Calculated properties

| Crystal | Symmetry | Theory | Result |
|---|---|---|---|
| KCuPuS3 | Cmcm | r²SCAN shifted to the HSE06 gap | calculated E_onset − Eg 0.37 eV; direct absorption onset at α = 10 μm⁻¹ 1.77 eV; ideal solar cell efficiency η (thickness L = 0.5 μm, direct absorption) 21.7 % |
| PtTeCl2 | P-1, triclinic | r²SCAN+rVV10 shifted to the HSE06 gap | calculated E_onset − Eg 0.15 eV; direct absorption onset at α = 10 μm⁻¹ 2.39 eV; direct optical absorption coefficient α at λ = 589 nm 1.5 per μm; ideal solar cell efficiency η (thickness L = 0.5 μm, direct absorption) 20.8 % |
| elemental selenium | C222_1, orthorhombic | r²SCAN+rVV10 shifted to the HSE06 gap | calculated E_onset − Eg 0.18 eV; direct absorption onset at α = 10 μm⁻¹ 2.34 eV; direct optical absorption coefficient α at λ = 589 nm 0.00 per μm; ideal solar cell efficiency η (thickness L = 0.5 μm, direct absorption) 15.4 % |
| C17H16N4S | P-1 | r²SCAN+rVV10 shifted to the HSE06 gap | calculated E_onset − Eg 0.06 eV; direct absorption onset at α = 10 μm⁻¹ 2.58 eV; direct optical absorption coefficient α at λ = 589 nm 0.00 per μm; ideal solar cell efficiency η (thickness L = 0.5 μm, direct absorption) 11.3 % |
| Rb2PtI2Br4 | I4/mmm | r²SCAN+rVV10 shifted to the HSE06 gap | calculated E_onset − Eg 0.74 eV; direct absorption onset at α = 10 μm⁻¹ 2.47 eV; direct optical absorption coefficient α at λ = 589 nm 0.54 per μm; ideal solar cell efficiency η (thickness L = 0.5 μm, direct absorption) 12.0 % |
| SrCd2As2 | P-3m1, trigonal | r²SCAN+rVV10 shifted to the HSE06 gap | calculated E_onset − Eg 0.07 eV; direct absorption onset at α = 10 μm⁻¹ 2.06 eV; direct optical absorption coefficient α at λ = 589 nm 11 per μm; ideal solar cell efficiency η (thickness L = 0.5 μm, direct absorption) 28.3 % |
| CoMnO4 | Pmc2_1, orthorhombic | r²SCAN+U+rVV10 shifted to the HSE06 gap | calculated E_onset − Eg 0.32 eV; direct absorption onset at α = 10 μm⁻¹ 3.08 eV; direct optical absorption coefficient α at λ = 589 nm 0.00 per μm; ideal solar cell efficiency η (thickness L = 0.5 μm, direct absorption) 7.5 % |
| BaAl4Te7 | Pc, monoclinic | r²SCAN+rVV10 shifted to the HSE06 gap | calculated E_onset − Eg 0.32 eV; direct absorption onset at α = 10 μm⁻¹ 3.27 eV; direct optical absorption coefficient α at λ = 589 nm 0.00 per μm; ideal solar cell efficiency η (thickness L = 0.5 μm, direct absorption) 8.9 % |